1. hydroxylated rutile SnO2(110), with 4.7 terminal OH and 4.7 bridging OH per nm², after replacing 7.0 OH per nm² by Cl, reaction OH(surface) + 1/2 Cl2(g) → Cl(surface) + 1/2 O2(g) + 1/2 H2(g), periodic surface cell, 1.29 nm² in area: RPBE//r²SCAN+rVV10 (remark: not checked against measurements; sensitive to the slab's thickness) integral reaction energy at this coverage, averaged from zero coverage 1.42 eV
2. Ru-site Cu at the commensurate RuAl(110)/TiN(111) heterointerface, N-terminated on the TiN side, area per solute 1.64 nm², supercell with 13:21 surface cells, rotation angle 11.3°, in-plane strains in TiN of 1.7% and -1.2%: DFT (r2SCAN) (remark: not checked against measurements; an idealized interface, with no sites tried inside the TiN; the host has moments that may be an artifact) segregation energy at the TiN fracture surface relative to substitutional solute in bulk RuAl (negative if favourable) 0.46 eV
3. bare AlN(10-10) surface, surface N atom (bonded to 2 Al, and to S of the adsorbate; 0.4 Å above the adsorbate-free surface's top heavy atom) beside reacted SF6 (split into F3S (on N) and 3 × F (on Al)), 1.08 nm⁻² coverage: r²SCAN+rVV10 (remark: other products may be lower) minimum N–Al bond length 2.06 Å, max. N-Al bond distance 2.17 Å, d(N–S_ads) 1.44 Å
4. COH on the silicon-terminated PtSi(011) surface, Miller index referred to axes b < a < c: rev-vdW-DF2 (remark: the surface itself rearranges) shortest C-Si distance (adsorbate C, surface Si) 1.89 Å, r(C–O) within the adsorbate 1.33 Å, r(O–H) within the adsorbate 0.98 Å
5. pristine (110) surface of CsCl-type ScAl, slab cell with in-plane area A = 128 Å^2: DFT (r2SCAN) (remark: not checked against measurements; the bare face reconstructs in this cell) k∥-conserving fraction of electron reflection 0.94, interband reflection fraction for electrons 0.00
6. amorphous oxide with a metal composition of In:Ga:Zn = 3:1:1, In atom (bonded to 5 O; 3.93 Å from the defect) at an O vacancy (charge +2; the missing O was bonded to 3 In; nearest metals In at 2.2 Å, In at 2.2 Å, In at 2.7 Å, In at 3.4 Å and In at 3.6 Å): DFT (r2SCAN) (remark: not checked against measurements; a learned potential made the glass; includes a lasting rearrangement of the glass; without the cell's charged background, about 0.2 eV higher per unit of positive charge; with the core hole its sign may differ) initial-state In 1s core-level binding energy shift relative to the In average in the defect-free film 0.43 eV, initial-state In 1s core-level shift (CLS) from the same atom's binding energy in the pristine structure 0.23 eV
7. reaction Co(CH3CH(CH2)CH3)Cl* → Co(CH3C(CH2)CH3)Cl* + H* on Al/Co-terminated CoAl(110): rev-vdW-DF2 (remark: this method missed its lab check; the program warned about an electronic state; the barrier may be too low, as DFT didn't follow the whole path; the saddle is mainly another motion than the bond's breaking) forward barrier E_a,fwd, referenced to the adsorbed reactant 0.29 eV
8. gaseous Rh(chd), name: (1,3-cyclohexadiene)rhodium: binary-encounter-Bethe (BEB) theory on Hartree-Fock orbitals with an ωB97M-V threshold (remark: not checked against measurements; Hartree-Fock's electronic state may differ from DFT's) total EI cross section (50 eV) 19.8 Å², total EI cross section (70 eV) 20.7 Å², total EI cross section (100 eV) 20.2 Å², total EI cross section (200 eV) 16.1 Å², total EI cross section (500 eV) 9.53 Å², total EI cross section (1000 eV) 5.80 Å²